Compound; Symmetry; Functional; Energy separation between the two highest valence bands [eV]
cubic Cs₂CeI₆; Fm3̄m, #225; r2SCAN+rVV10; 0.00
6H-cadmium iodide; P3m1, #156; r2SCAN+rVV10; 0.00
Be4H7Br; Pmn21; DFT-r2SCAN; 0.00
monoclinic YAg₂ScS₄; P2/m, #10; DFT-r2SCAN; 0.16
NaCa2YBr8; P2/m; r2SCAN+rVV10; 0.03
triclinic C₁₂H₁₂F₃NO₃S; P1, #1; r2SCAN+rVV10; 0.11
triclinic C₁₂H₄₄Cl₆N₆O₄; P1̄, #2; r2SCAN+rVV10; 0.00
triclinic C₁₆H₁₉NO₃S; P1, #1; r2SCAN+rVV10; 0.03